Computed values

InGaS$_{3}$ [Cm, no. 8]
functional: PBE
E$_{form}$: -0.54 eV per atom

InScSe3 [P63/mmc]
functional: PBEsol
E$_{form}$: -0.95 eV per atom

AlB$_{3}$N$_{2}$As$_{2}$ [Imm2, no. 44]
functional: PBE
E$_{form}$: -0.01 eV per atom

Mg3Sn [P63/mmc]
functional: PBE
E$_{form}$: -0.11 eV per atom